Simulation summary

crystal & symmetry & functional & result \\
\hline
Cs$_2$Sr(TeO$_3$)$_2$ & R$\bar{3}$m & r²SCAN & ΔE$_f$ -1.83 eV per atom \\
LiAuCl$_4$ & C2/c & r²SCAN & modulus of rigidity 6.0 GPa; Young's modulus (Y) 15.1 GPa; Poisson's ratio 0.25; theoretical density 3.80 g/cc; hydrostatic bulk modulus 9.4 GPa; A$_U$ 2.0 \\
Y$_4$SbSe$_2$ & Cmcm & r²SCAN+rVV10 & yttrium 4d occupation number per atom 2.2; barycentre of the filled part of the Y 4d band referenced to the Fermi energy -2.58 eV; antimony 5s occupation number per atom 1.5; barycentre of the filled part of the Sb 5s band referenced to the Fermi energy -9.91 eV; antimony 5p occupation number per atom 3.8; barycentre of the filled part of the Sb 5p band referenced to the Fermi energy -3.11 eV \\
glaserite-type K$_3$NaMo$_2$O$_8$ & P$\bar{3}$m1 & HSE06 & calculated E$_g$ (direct) 6.08 eV; calculated fundamental gap including spin–orbit effects 6.05 eV \\